{"compound": "Ba2MgGa3Sn4 intermetallic", "space_group": "P-4m2", "method": "r2SCAN", "single-crystal elastic constant C11 [GPa]": 67.6, "single-crystal elastic constant C12 [GPa]": 42.2, "single-crystal elastic constant C13 [GPa]": 27.8, "single-crystal elastic constant C33 [GPa]": 69.6, "single-crystal elastic constant C44 [GPa]": 28.5, "single-crystal elastic constant C66 [GPa]": 15.8}